Simulation summary

Crystal; Case; Functional; Remark; C_Q(⁶⁷Zn) [MHz]; EFG asymmetry parameter η
a-InGaZnO4 at a low density of 4.75 g/cm³; "Zn atom (bonded to 3 O and 1 H; to 4 O without the defect; 1.86 Å from the defect) at an O vacancy holding two H (charge 0; as two H on metals; the missing O was bonded to 1 In and 3 Zn; nearest metals Zn at 1.9 Å, In at 2.0 Å, Zn at 2.1 Å, Zn at 2.9 Å and Zn at 3.1 Å)"; DFT-r2SCAN; "such values missed their lab check; a learned potential made the glass"; 28.2; 0.20